{"compound": "wurtzite MgTe", "method": "GGA-PBE", "remark": "without LO-TO splitting", "ω_max(Γ) [1/cm]": 255}
{"compound": "SiSH₂", "space_group": "P4/mmm", "method": "rev-vdW-DF2", "remark": "without LO-TO splitting", "ω_max(Γ) [1/cm]": 1394}
{"compound": "YScGaN₃", "space_group": "Imm2", "method": "DFT-LDA", "remark": "without LO-TO splitting", "ω_max(Γ) [1/cm]": 594}
{"compound": "TiNiAl₂", "space_group": "I4/mmm", "system": "+1.5% uniaxial strain parallel to [001]", "method": "MEAM (force field)", "remark": "doubtful: it relaxed to a cell whose proportions differ from the given one's by over 8%; without LO-TO splitting", "ω_max(Γ) [1/cm]": 391}
{"compound": "Al₂NP", "space_group": "P3m1", "system": "P = 10 GPa", "method": "PET-OMAD-S+D3(BJ) (machine-learned potential)", "remark": "without LO-TO splitting", "ω_max(Γ) [1/cm]": 775}
{"compound": "HfTa₃O₈", "space_group": "Immm", "method": "SevenNet-l3i5 (machine-learned potential)", "remark": "without LO-TO splitting", "ω_max(Γ) [1/cm]": 658}
{"compound": "zinc-blende GaBi", "system": "-3% biaxial strain parallel to (110)", "method": "RPBE", "remark": "without LO-TO splitting", "ω_max(Γ) [1/cm]": 181}
{"compound": "Ni₄CuIn₅", "space_group": "P4/m", "method": "SevenNet-0 (machine-learned potential)", "remark": "without LO-TO splitting", "ω_max(Γ) [1/cm]": 191}
{"compound": "TiTaC₂", "space_group": "R3̄m", "method": "PET-OMAD-S (machine-learned potential)", "remark": "without LO-TO splitting", "ω_max(Γ) [1/cm]": 713}
{"compound": "NaCu₂", "space_group": "Fd3̄m", "system": "using the NaAg₂ cell parameters", "method": "MACE-MPA-0 (machine-learned potential)", "remark": "without LO-TO splitting", "ω_max(Γ) [1/cm]": 126}
{"compound": "Ba2TiPbO6", "space_group": "P4/mmm", "method": "SevenNet-0 (machine-learned potential)", "remark": "without LO-TO splitting", "ω_max(Γ) [1/cm]": 636}
{"compound": "CuW", "space_group": "P4/mmm", "method": "r²SCAN", "remark": "without LO-TO splitting", "ω_max(Γ) [1/cm]": 246}